DFT results

crystal	case	theory	remark	Zr 3d5/2 chemical shift referenced to the substrate's own Zr 3d5/2 line [eV]
hydroxylated monoclinic ZrO2(-111), with 4.5 bridging OH per nm²	surface Zr atom (bonded to 6 O, and to N of the adsorbate; 1.2 Å below the adsorbate-free surface's top heavy atom) beside the adsorbed product of the step O-H* + SiH(NMe2)3 → O-SiH(NMe2)2* + HNMe2, coverage 0.75 per nm²	PBEsol ΔSCF on r²SCAN+rVV10 geometries	its lab check passed, but had no case like this; the product may have lower forms; less sure for a transition metal in a compound	0.23